We ran r2SCAN+U on triclinic V3Mo(PO4)6 [P1] and found that its principal EFG component Vzz at the Mo site is -13.3 ×10²¹ V/m², its η of the EFG at Mo is 0.27, its magnitude of e²qQ/h at the Mo site is 7.08 MHz and its highest zero-field quadrupole resonance frequency of the Mo nuclei is 2.09 MHz.
We ran DFT (r2SCAN) on tetragonal BaRuSn3 [I4mm] and found that its ⟨V_Bader⟩(Ba) is 26.9 Å^3, its ⟨V_Bader⟩(Ru) is 24.0 Å^3 and its ⟨V_Bader⟩(Sn) is 27.9 Å^3.
When monoclinic PSe [C2/m] is calculated with r2SCAN+rVV10, the me* along b is 0.15 m_e, the electron effective mass at 13° from the normal to the bc plane is 0.42 m_e and the effective electron mass at 13° to the c direction is 1.4 m_e.
When C18H14F2N2Si [P-1] is calculated with r2SCAN+SOC, the r2SCAN band gap with spin-orbit coupling is 2.25 eV.
When trigonal CsFePdF6 [P312] is calculated with hybrid DFT (HSE06), the maximum absolute site-projected moment within Fe spheres is 4.13 μ_B and the maximum absolute site-projected moment within Pd spheres is 1.47 μ_B.
When monoclinic C7H3AgN2O2S [P21/c] is calculated with r2SCAN+SOC, the r2SCAN band gap with spin-orbit coupling is 1.82 eV.
When orthorhombic C10H10N4O6 [Fdd2] is calculated with r2SCAN+rVV10, the computed smallest direct gap is 2.13 eV.
We ran DFT (r2SCAN) on tetragonal Mg3Ni4Al [P4/mmm] and found that its real part of the dielectric function at 633 nm is -5.4 and its Im(ε) at 633 nm is 11.